DFT results

[ωB97M-V//r²SCAN+rVV10] Si(100)-(2×1) with one H on each dimer atom and adsorbed Mo(CO)6, molecular adsorbate, areal density 0.85 nm⁻² (remark: not checked against measurements): adsorption energy, defined as E(adsorbate/surface) − E(surface) − E(free adsorbate) = -0.51 eV
[TASK] an N vacancy near the interface of Si2N2O on Si(001), 0.7 Å into the amorphous Si2N2O from interface 2, at a site bonded to 3 Si (remark: one site in one model; one charge is only metastable; the defect moves or rebonds away from this site; the same calculation in HSE06 missed its lab check): (+1/0) charge transition level above the Si VBM = 1.09 eV
[r²SCAN+rVV10] a free-standing (001) film of 4 cation layers cut from polar orthorhombic (Pca21) ZrO2, polar axis c, with 1 × (F⁻ added on the positive face and O replaced by F on the negative face) per 27 Å² cell (remark: not checked against measurements): mean bond distance from F to its 2 nearest-neighbor cations at the surface the polarization points away from = 2.16 Å, average Bader charge of 2-fold cation-coordinated fluorine at the negatively polarized surface = -0.77 e, mean bond distance from O to its 2 nearest-neighbor cations at the surface the polarization points away from = 1.99 Å, average Bader charge of 2-fold cation-coordinated oxygen at the negatively polarized surface = -1.20 e, mean bond distance from O to its 3 nearest-neighbor cations at the surface the polarization points away from = 2.18 Å, average Bader charge of 3-fold cation-coordinated oxygen at the negatively polarized surface = -1.35 e
[a collision-limit estimate on r²SCAN-D4//PBE0-D3(BJ)] gas-phase reaction TaCl2(NH2)3 → TaCl2(NH2)2 + NH2 (remark: not checked against measurements): log10 of an upper bound on the high-pressure rate constant in s⁻¹ at 200 °C = -19.0, log10 of an upper bound on the high-pressure rate constant in s⁻¹ at 300 °C = -12.4, log10 of an upper bound on the high-pressure rate constant in s⁻¹ at 400 °C = -7.8